DFT results

- CaAl2S4 (space group Pnma): an estimate of Ce³⁺'s light (r2SCAN+U ΔSCF and a learned potential's force constants, scaled to measurement) predicted energy of the 5d–4f luminescence of Ce³⁺ 2.62 eV
- yttrium aluminum sulfide YAl₃S₆ (space group R3, No. 146): r2SCANh calculated E_gap 3.20 eV
- GeTeSe (space group Cc, No. 9): r2SCAN+rVV10 volume per atom 30.7 Å³ per atom
- calcium tin telluride Ca₃SnTe₄ (space group Pm3̄m, No. 221): r2SCAN+rVV10 crystal density 4.88 g/cc, formation energy ΔE_cp relative to the most competing phases 6 meV/atom, cohesion energy 4.01 eV/atom
- NaTaTe2 (space group P21/m), (001) surface: r2SCAN+rVV10 electron work function 1.97 eV
- ordered Hg₀.₅Cd₀.₅In₂Se₄ (space group F4̄3m, No. 216): r2SCAN+rVV10 crystal density 6.30 g/cc, formation energy ΔE_cp relative to the most competing phases 5 meV/atom, cohesion energy 3.09 eV/atom
- La₂Rh₂In intermetallic (space group P4/mbm, No. 127): r2SCAN B_0 86 GPa
- Sc₂₄Na₂Sb₆N₂₁ (space group C2/m, No. 12): r2SCAN volume per atom 14.2 Å³ per atom